First-principles data

Formula & Space group & Theory & Remark & Result \\
\hline
Ca4Mg3H14 & P-62m & r2SCAN meta-GGA & signs depend on the cell's orientation & second harmonic generation (SHG) coefficient d11 -0.67 pm/V \\
ZnScGaO4 & R3m & r2SCAN meta-GGA & signs depend on the cell's orientation & second harmonic generation (SHG) coefficient d22 -1.09 pm/V; second harmonic generation (SHG) coefficient d33 -1.07 pm/V; second harmonic generation (SHG) coefficient d31 -0.15 pm/V \\
tetragonal Li₈N₂Se & I4₁md & r2SCAN meta-GGA & signs depend on the cell's orientation & second harmonic generation (SHG) coefficient d33 4.41 pm/V; second harmonic generation (SHG) coefficient d31 -1.00 pm/V \\
CaNbO2N & Pmc21 & r2SCAN meta-GGA & signs depend on the cell's orientation & second harmonic generation (SHG) coefficient d33 -53.7 pm/V; second harmonic generation (SHG) coefficient d32 -14.1 pm/V; second harmonic generation (SHG) coefficient d31 -8.59 pm/V \\
triclinic MgGaAlTeSe₃ & P1 & r2SCAN meta-GGA & signs depend on the cell's orientation & second harmonic generation (SHG) coefficient d22 2.86 pm/V; second harmonic generation (SHG) coefficient d31 2.10 pm/V; second harmonic generation (SHG) coefficient d12 1.58 pm/V; second harmonic generation (SHG) coefficient d16 0.19 pm/V \\
tetragonal MgGa₂SnAs₄ & I4̄2m & r2SCAN meta-GGA & signs depend on the cell's orientation & second harmonic generation (SHG) coefficient d14 120 pm/V \\
orthorhombic ordered Cd₀.₆Zn₀.₄Te₀.₂Se₀.₈ & Imm2 & r2SCAN meta-GGA & signs depend on the cell's orientation & second harmonic generation (SHG) coefficient d32 -36.0 pm/V; second harmonic generation (SHG) coefficient d31 25.8 pm/V; second harmonic generation (SHG) coefficient d33 -5.43 pm/V \\
rhombohedral BiTa₃(PO₄)₆ & R3 & r2SCAN meta-GGA & signs depend on the cell's orientation & second harmonic generation (SHG) coefficient d33 -0.98 pm/V; second harmonic generation (SHG) coefficient d11 -0.68 pm/V; second harmonic generation (SHG) coefficient d22 0.44 pm/V; second harmonic generation (SHG) coefficient d31 0.42 pm/V \\
Al2Se3 & Cc & r2SCAN meta-GGA & signs depend on the cell's orientation & second harmonic generation (SHG) coefficient d33 19.0 pm/V; second harmonic generation (SHG) coefficient d12 12.8 pm/V; second harmonic generation (SHG) coefficient d11 -12.1 pm/V; second harmonic generation (SHG) coefficient d32 -8.13 pm/V; second harmonic generation (SHG) coefficient d31 -6.19 pm/V; second harmonic generation (SHG) coefficient d13 1.49 pm/V \\
triclinic SrSi₇P₁₀ & P1 & r2SCAN meta-GGA & signs depend on the cell's orientation & second harmonic generation (SHG) coefficient d11 -86.6 pm/V; second harmonic generation (SHG) coefficient d23 -78.8 pm/V; second harmonic generation (SHG) coefficient d31 58.3 pm/V; second harmonic generation (SHG) coefficient d32 46.0 pm/V; second harmonic generation (SHG) coefficient d12 44.0 pm/V; second harmonic generation (SHG) coefficient d33 -40.4 pm/V \\
orthorhombic Sr₂ScGaO₅ & - & r2SCAN meta-GGA & signs depend on the cell's orientation & second harmonic generation (SHG) coefficient d31 -1.25 pm/V; second harmonic generation (SHG) coefficient d33 0.73 pm/V; second harmonic generation (SHG) coefficient d32 -0.70 pm/V \\
half-Heusler TaRhSn & - & r2SCAN meta-GGA & signs depend on the cell's orientation & second harmonic generation (SHG) coefficient d14 81.4 pm/V \\
β-barium metaphosphate & - & r2SCAN meta-GGA & signs depend on the cell's orientation & second harmonic generation (SHG) coefficient d14 0.07 pm/V \\
Sr6Nb2O11 & P1 & r2SCAN meta-GGA & signs depend on the cell's orientation & second harmonic generation (SHG) coefficient d22 0.75 pm/V; second harmonic generation (SHG) coefficient d23 -0.72 pm/V; second harmonic generation (SHG) coefficient d11 0.32 pm/V; second harmonic generation (SHG) coefficient d16 0.24 pm/V; second harmonic generation (SHG) coefficient d12 0.23 pm/V; second harmonic generation (SHG) coefficient d32 -0.22 pm/V \\
stannite CuZn2GaSe4 & I-42m & r2SCAN meta-GGA & signs depend on the cell's orientation & second harmonic generation (SHG) coefficient d14 32.0 pm/V \\
triclinic Bi₃W₂SbO₁₂ & P1 & r2SCAN meta-GGA & signs depend on the cell's orientation & second harmonic generation (SHG) coefficient d31 0.49 pm/V; second harmonic generation (SHG) coefficient d12 0.31 pm/V; second harmonic generation (SHG) coefficient d32 0.30 pm/V; second harmonic generation (SHG) coefficient d14 0.14 pm/V \\
cubic ordered Ga₀.₂₅Al₀.₇₅As & P4̄3m & r2SCAN meta-GGA & signs depend on the cell's orientation & second harmonic generation (SHG) coefficient d14 40.5 pm/V \\
Mg3Ti2O7 & Cmc21 & r2SCAN meta-GGA & signs depend on the cell's orientation & second harmonic generation (SHG) coefficient d33 -12.1 pm/V; second harmonic generation (SHG) coefficient d32 -3.00 pm/V; second harmonic generation (SHG) coefficient d31 -0.61 pm/V \\
C6H15BrN3NaO3 & P31c & r2SCAN meta-GGA & signs depend on the cell's orientation & second harmonic generation (SHG) coefficient d33 -0.63 pm/V; second harmonic generation (SHG) coefficient d11 0.35 pm/V; second harmonic generation (SHG) coefficient d31 -0.10 pm/V \\
monoclinic CaZn₃F₈ & Cm & r2SCAN meta-GGA & signs depend on the cell's orientation & second harmonic generation (SHG) coefficient d12 -0.19 pm/V; second harmonic generation (SHG) coefficient d11 0.15 pm/V; second harmonic generation (SHG) coefficient d32 -0.10 pm/V; second harmonic generation (SHG) coefficient d31 0.07 pm/V; second harmonic generation (SHG) coefficient d13 0.05 pm/V; second harmonic generation (SHG) coefficient d33 -0.03 pm/V \\
BiO(NO3) & Aem2 & r2SCAN meta-GGA & signs depend on the cell's orientation & second harmonic generation (SHG) coefficient d31 2.61 pm/V; second harmonic generation (SHG) coefficient d32 -1.69 pm/V; second harmonic generation (SHG) coefficient d33 -1.38 pm/V \\
orthorhombic RuAsP & Pmn2₁ & r2SCAN meta-GGA & signs depend on the cell's orientation & second harmonic generation (SHG) coefficient d33 62.1 pm/V; second harmonic generation (SHG) coefficient d31 43.0 pm/V; second harmonic generation (SHG) coefficient d32 15.0 pm/V \\
orthorhombic Pb₄SeBr₆ & Imm2 & r2SCAN meta-GGA & signs depend on the cell's orientation & second harmonic generation (SHG) coefficient d31 7.83 pm/V; second harmonic generation (SHG) coefficient d32 1.44 pm/V; second harmonic generation (SHG) coefficient d33 1.40 pm/V \\
orthorhombic ordered Mg₀.₅Zn₀.₅Se & Pmc2₁ & r2SCAN meta-GGA & signs depend on the cell's orientation & second harmonic generation (SHG) coefficient d33 8.87 pm/V; second harmonic generation (SHG) coefficient d32 -4.39 pm/V; second harmonic generation (SHG) coefficient d31 -3.88 pm/V \\